DFT results

r²SCAN predicts that B2 MgLa (Pm$\bar{3}$m, #221) (remark: without LO-TO splitting) has a highest Γ-point phonon frequency of 200 cm-1.
GGA-PBE gives δ′-niobium nitride (P6$_3$/mmc, #194) (remark: without LO-TO splitting) a highest Γ-point phonon frequency of 636 cm-1.